Simulation summary

1. clean TiN(100) surface, Se atom (bonded to 2 H, and to Ti of the surface) of intact adsorbed H2Se, 0.86 nm⁻² coverage: r2SCAN+rVV10 Se–H bond length 1.47 Å, interatomic distance of the Se-Ti bond (adsorbate to substrate) 2.81 Å, perpendicular height above the outermost heavy atom of the adsorbate-free substrate 2.7 Å